Task: estimate the r²SCAN result for trigonal Ag3Bi2Pd4 in P-3m1.
Answer: C_abs/V of a small sphere in water (400–700 nm) 19 μm²/μm³ and C_abs/V of a small sphere in water (700–1350 nm) 6.6 μm²/μm³

Task: estimate the r²SCAN result for rhombohedral Ag8AuCa3 in R3m.
Answer: cell volume per atom 20.9 A^3/atom